A defect pair of Sc replacing Hf and Sn replacing Hf in m-hafnium dioxide was studied in HSE06 (remark: the host may rearrange around Sc_Hf(+1)), where its binding energy (positive if they attract) (Fermi level at the host's own trapped hole's level) equals -0.02 eV.